## amorphous Se61.5Te20.5Si18
a learned potential results
density: 3.974 g/cm³
number density: 29.997 atoms/nm³
mean coordination: 2.382

## amorphous Ge68Ti15Zr12Ta5 oxide
r2SCAN with HSE06's shift results
remark: a learned potential made the glass
calculated Tauc gap: 4.888 eV
refractive index at 633 nm: 1.790